Calculated properties

HSE06 on r2SCAN geometries run on amorphous ternary oxide containing gallium and zinc in a mole ratio of 1 to 5, Ga atom (bonded to 4 O; 3.80 Å from the defect) at an O vacancy (charge 0; the missing O was bonded to 1 Ga and 3 Zn; nearest metals Ga at 1.6 Å, Zn at 1.7 Å, Zn at 2.6 Å, Zn at 2.8 Å and Ga at 3.2 Å) (remark: such values missed their lab check; a learned potential made the glass) finished: ⁷¹Ga quadrupolar coupling constant C_Q = -9.0 MHz
transition-state theory with Eckart tunneling on PBE0-D3(BJ)//ωB97X-D3(BJ) run on vapor-phase ligand metathesis of SiH3OCH3 with BH3 giving SiH4 and BH2OCH3 (remark: not checked against measurements; overstated, as the saddle lies below the reactants) finished: base-10 logarithm of the limiting high-pressure rate constant k_∞ in cm³ molecule⁻¹ s⁻¹ at 100 °C = -11.2, base-10 logarithm of the limiting high-pressure rate constant k_∞ in cm³ molecule⁻¹ s⁻¹ at 200 °C = -11.7, base-10 logarithm of the limiting high-pressure rate constant k_∞ in cm³ molecule⁻¹ s⁻¹ at 300 °C = -12.0, base-10 logarithm of the limiting high-pressure rate constant k_∞ in cm³ molecule⁻¹ s⁻¹ at 400 °C = -12.3
RPBE//rev-vdW-DF2 run on H adatom on CO-precovered (9.6 per nm²), Si-terminated tetragonal WSi2(112), simulation cell of 1.24 nm² in the surface plane (remark: the same calculation in rev-vdW-DF2 missed its lab check on clean surfaces; the surface itself rearranges; the layer rearranges into a lower form than its reference; the search may have missed a lower arrangement of the layer; may include a further rebuilding of the surface; the layer is metastable) finished: E_form (ref. H2(g)) = 1.55 eV, E_ads − E_ads(clean surface), positive if weaker = 2.08 eV
rev-vdW-DF2 run on Co(Me-amd)2 adsorbed on Co/Si-terminated CoSi2(110), Me-amd: N,N'-dimethylacetamidinate (remark: this method missed its lab check) finished: surface binding energy of the adsorbate, E_b (negative if bound) = -3.51 eV, energy of formation from Co(s), CH4(g), NH3(g) and H2(g) = 7.13 eV
LAK on r2SCAN geometries run on amorphous In-Ga oxide (In:Ga = 1:5), O atom (bonded to 1 In and 2 Ga; 3.47 Å from the defect) at an O vacancy holding one H (charge -1; as H on metal; the missing O was bonded to 4 Ga; nearest metals Ga at 1.4 Å, Ga at 1.8 Å, Ga at 2.3 Å, Ga at 2.5 Å and Ga at 3.3 Å) (remark: such values missed their lab check; a learned potential made the glass; it may ionize in a larger cell; metals trap two of the electrons, and in HSE06 such forms are almost never as stable as charge +1) finished: NQCC C_Q for ¹⁷O = 5.75 MHz
r2SCAN+rVV10 run on PtSSe/PtSe2 heterobilayer, PtSSe top layer (Se-Pt-S from below) offset by 5/12 of the cell's long diagonal from AbC CaB stacking, stacking written bottom to top (capitals = anions), both layers on one strained lattice, AbC AbC at 1/3 (remark: not checked against measurements) finished: total energy referenced to the AbC AbC stacking order = 13.92 meV per unit cell, perpendicular distance between facing atomic planes of neighbouring layers = 3.111 Å, potential step ΔV (upper minus lower vacuum) = -708.7 mV
LAK on r2SCAN geometries run on amorphous In-Ga-Zn oxide (In:Ga:Zn = 2:1:3), O atom (bonded to 3 Zn; 3.31 Å from the defect) at an O vacancy with one H 3.6 Å away (charge -1; as H on metal; the missing O was bonded to 1 In, 2 Ga and 1 Zn; the metals nearest to the vacant site are Ga at 1.3 Å, In at 1.7 Å, Zn at 2.7 Å, Ga at 3.1 Å and Zn at 3.3 Å) (remark: such values missed their lab check; a learned potential made the glass; metals trap two of the electrons, and in HSE06 such forms are almost never as stable as charge +1; the sign means little, as η is near 1) finished: NQCC C_Q for ¹⁷O = 2.09 MHz
G0W0@r2SCAN + r2SCAN+rVV10 relaxation energies run on rhombohedral MoS2, Rh substituting for Mo (Rh_{Mo}) (remark: less sure for a partly filled d or f shell; a doubtful quasiparticle; not converged with the cell's size; not checked against measurements) finished: acceptor ionization energy (0/−) = 0.67 eV